| compound | symmetry | system | functional | result | experiment |
|---|---|---|---|---|---|
| WAs2O7 | P21/c | biaxially strained by +2.4% in the (010) plane, cell otherwise fixed | LDA | mean distance to the nearest neighbour 1.739 Å; shortest distance from As to its first shell of neighbours 1.707 Å; longest distance from As to its first shell of neighbours 2.334 Å | - |
| lead titanium tin oxide Pb2TiSnO6 | P4mm | biaxially strained by +3.6% in the (110) plane, cell otherwise fixed | PBEsol | mean distance to the nearest neighbour 2.090 Å; shortest distance from Pb to its first shell of neighbours 2.531 Å; longest distance from Pb to its first shell of neighbours 3.188 Å | - |
| calcium niobium oxide CaNbO3 | Pm-3m | lattice fixed to that of CaTiO3 | PBEsol | mean distance to the nearest neighbour 2.081 Å; mean distance from the Nb site to its 6 nearest neighbours 1.922 Å | - |
| Co | Fm-3m | - | PBEsol | mean distance to the nearest neighbour 2.450 Å; lattice constant a 3.465 Å; mean distance from the Co site to its 12 nearest neighbours 2.450 Å | a = 3.544 Å (β, fcc, 298 K) |
| NbMoGa10 | R-3 | on the lattice of NbMoAl10 | PBEsol | mean distance to the nearest neighbour 2.694 Å; mean distance from the Ga site to its 12 nearest neighbours 2.811 Å | - |
| titanium tin sulfide TiSn3S8 | R-3m | biaxially strained by +2.25% in the (0001) plane, cell otherwise fixed | PBEsol | mean distance to the nearest neighbour 2.508 Å; shortest distance from Sn to its first shell of neighbours 2.584 Å; longest distance from Sn to its first shell of neighbours 2.593 Å | - |
| GeSe | - | free-standing 2D crystal, in-plane ε_xx = ε_yy = +1.6% | PBEsol | mean distance to the nearest neighbour 2.499 Å; height between the outermost atoms 2.608 Å; shortest distance from Se to its first shell of neighbours 2.499 Å; longest distance from Se to its first shell of neighbours 2.676 Å | - |
| CeCu3GaAl | P2/m | +2.4% biaxial strain in the (010) plane, other dimensions held | LDA | mean distance to the nearest neighbour 2.594 Å; shortest distance from Al to its first shell of neighbours 2.543 Å; longest distance from Al to its first shell of neighbours 2.664 Å | - |
| indium sulfide InS | P63/mmc | lattice fixed to that of InSe | PBE+D3(BJ) | mean distance to the nearest neighbour 2.578 Å; mean distance from the S site to its 3 nearest neighbours 2.578 Å | - |
| Ga-Al-Bi compound GaAlBi2 | P-4m2 | +3% shear deformation between [100] and [001] | PBE | mean distance to the nearest neighbour 2.778 Å; shortest distance from Al to its first shell of neighbours 2.776 Å; longest distance from Al to its first shell of neighbours 2.804 Å | - |
| lead sulfide PbS | Fm-3m | lattice fixed to that of PbSe | rev-vdW-DF2 | mean distance to the nearest neighbour 3.083 Å; mean distance from the S site to its 6 nearest neighbours 3.083 Å | - |
| Au2AgIn | Pmm2 | +1.2% shear strain between [001] and [100] | PBEsol | mean distance to the nearest neighbour 2.869 Å; shortest distance from Ag to its first shell of neighbours 2.867 Å; longest distance from Ag to its first shell of neighbours 2.959 Å | - |
| tin sulfide SnS2 | - | free-standing 2D crystal, in-plane ε_xx = ε_yy = +4% | PBEsol | mean distance to the nearest neighbour 2.607 Å; height between the outermost atoms 2.842 Å; shortest distance from Sn to its first shell of neighbours 2.607 Å; longest distance from Sn to its first shell of neighbours 2.607 Å | - |
| Sc3GaO6 | R3 | on the lattice of In3GaO6 | LDA | mean distance to the nearest neighbour 2.043 Å; mean distance from the Sc site to its 6 nearest neighbours 2.148 Å | - |
| Ni-Cu-Sn compound NiCu2Sn | P-6m2 | lattice fixed to that of AgCu2Sn | r2SCAN | mean distance to the nearest neighbour 2.503 Å; mean distance from the Ni site to its 6 nearest neighbours 2.649 Å | - |
| Co3NiC2 | Pm | +2.4% biaxial strain in the (001) plane, other dimensions held | PBEsol | mean distance to the nearest neighbour 1.892 Å; shortest distance from Ni to its first shell of neighbours 1.938 Å; longest distance from Ni to its first shell of neighbours 1.960 Å | - |
| bismuth niobium selenide BiNbSe4 | - | free-standing 2D crystal, ΔL/L_0 = +1.5% along the in-plane direction orthogonal to a shortest lattice vector, other dimensions clamped | LDA | mean distance to the nearest neighbour 2.614 Å; height between the outermost atoms 3.165 Å; shortest distance from Bi to its first shell of neighbours 2.842 Å; longest distance from Bi to its first shell of neighbours 2.857 Å | - |
| GeSc2SeTe3 | Imm2 | +3% [010] uniaxial strain, lateral dimensions fixed | LDA | mean distance to the nearest neighbour 2.733 Å; shortest distance from Ge to its first shell of neighbours 2.593 Å; longest distance from Ge to its first shell of neighbours 3.058 Å | - |
| vanadium tin selenide VSnSe4 | - | free-standing 2D crystal, in-plane ε_xx = ε_yy = +1.6% | PBEsol | mean distance to the nearest neighbour 2.530 Å; height between the outermost atoms 3.066 Å; shortest distance from Se to its first shell of neighbours 2.473 Å; longest distance from Se to its first shell of neighbours 2.747 Å | - |
| molybdenum sulfide MoS2 | - | free-standing 2D crystal | LDA | mean distance to the nearest neighbour 2.375 Å; height between the outermost atoms 3.103 Å; lattice constant a 3.116 Å; mean distance from the S site to its 3 nearest neighbours 2.375 Å | - |
| ScGa3O6 | P-3m1 | on the lattice of ScIn3O6 | PBEsol | mean distance to the nearest neighbour 2.091 Å; mean distance from the Ga site to its first shell of neighbours 2.120 Å | - |
| barium aluminum zirconium oxide BaAl2ZrO6 | P21/m | lattice fixed to that of BaAl2TiO6 | PBEsol | mean distance to the nearest neighbour 1.859 Å; mean distance from the Zr site to its 4 nearest neighbours 2.007 Å | - |
| MgCAg3 | Pm-3m | on the lattice of MgCNi3 | PBE | mean distance to the nearest neighbour 2.068 Å; mean distance from the Ag site to its 2 nearest neighbours 1.910 Å | - |
| barium lead tin oxide BaPbSn2O6 | P4/mmm | +1.2% shear deformation between [100] and [001] | PBEsol | mean distance to the nearest neighbour 2.214 Å; shortest distance from Ba to its first shell of neighbours 2.904 Å; longest distance from Ba to its first shell of neighbours 2.930 Å | - |
| cadmium tin nitride CdSnN2 | P-4m2 | lattice fixed to that of ZnSnN2 | PBE | mean distance to the nearest neighbour 2.053 Å; mean distance from the Cd site to its 4 nearest neighbours 2.150 Å | - |
| bismuth ruthenium aluminum oxide Bi2RuAlO6 | P4/mmm | lattice fixed to that of Bi2RuFeO6 | PBEsol | mean distance to the nearest neighbour 2.083 Å; mean distance from the Al site to its 6 nearest neighbours 1.917 Å | - |
| MgCdZn2O4 | P3m1 | +2.25% uniaxial strain along [11-20], other dimensions held | PBEsol | mean distance to the nearest neighbour 2.003 Å; shortest distance from O to its first shell of neighbours 1.964 Å; longest distance from O to its first shell of neighbours 2.234 Å | - |
| Bi-IV | Cmce | biaxially strained by +1.5% in the (100) plane, cell otherwise fixed | PBEsol | mean distance to the nearest neighbour 3.317 Å; shortest distance from Bi to its first shell of neighbours 3.266 Å; longest distance from Bi to its first shell of neighbours 3.681 Å | - |
| barium lanthanum niobium oxide Ba2LaNbO6 | C2/m | biaxially strained by +2% in the (001) plane, cell otherwise fixed | PBEsol | mean distance to the nearest neighbour 2.195 Å; shortest distance from Ba to its first shell of neighbours 2.719 Å; longest distance from Ba to its first shell of neighbours 2.870 Å | - |
| tin selenide SnSe | Fm-3m | lattice fixed to that of GeSe | PBEsol | mean distance to the nearest neighbour 2.780 Å; mean distance from the Sn site to its 6 nearest neighbours 2.780 Å | - |
| gallium aluminum phosphide GaAlP2 | P-4m2 | +3% [100] uniaxial strain, lateral dimensions fixed | PBEsol | mean distance to the nearest neighbour 2.374 Å; shortest distance from P to its first shell of neighbours 2.374 Å; longest distance from P to its first shell of neighbours 2.397 Å | - |
| mercury cadmium telluride Hg4CdTe5 | Imm2 | lattice fixed to that of Hg4ZnTe5 | LDA | mean distance to the nearest neighbour 2.751 Å; mean distance from the Cd site to its 4 nearest neighbours 2.745 Å | - |